C16H17IO3 [P-1] by r2SCAN+rVV10 → mean Bader charge (C) 0.16 e, mean Bader charge (H) 0.05 e, mean Bader charge (O) -1.14 e, mean Bader charge (I) 0.11 e
Hf$_2$PN [P6$_3$/mmc, No. 194] by r²SCAN → reflectance (450 nm) 51 %, reflectance (550 nm) 53 %, reflectance (633 nm) 55 %, reflectance (650 nm) 55 %